With r2SCAN+rVV10, we obtain for the reaction RuCp2 → C10H9Ru* + H* (by C-H scission; RuCp2 = bis(cyclopentadienyl)ruthenium) at a full inhibitor layer of butanethiol (bound by BuSH → C4H9S* + ½ H2; 6.1 per nm²), less one molecule per cell, on Cu (111), bare (1.48 nm² surface unit cell) a Bader charge on the reacting Cu atom in the transition state of 0.17 e, a Bader charge on the reacting C atom in the transition state of -0.29 e and a Bader charge on the reacting H atom in the transition state of -0.05 e.